DFT results

elementary step *SiHBr3 → *SiHBr2 + *Br on the Si/Ti-terminated (131) facet of TiSi2 (C54 structure, a < b < c) by harmonic transition-state theory on r²SCAN+rVV10//rev-vdW-DF2 (remark: the same calculation in rev-vdW-DF2 missed its lab check on barriers; it probably has a faster way to split; further bonds break past the saddle) -> log10(k_f/s⁻¹) at 200 °C 11.4, log10(k_f/s⁻¹) at 300 °C 11.7, log10(k_f/s⁻¹) at 400 °C 11.9, common logarithm of the rate constant of the back reaction in s⁻¹ per site, at 300 °C and unit coverages -8.9, log10 of the reaction probability per incident gas molecule at 300 °C 0.0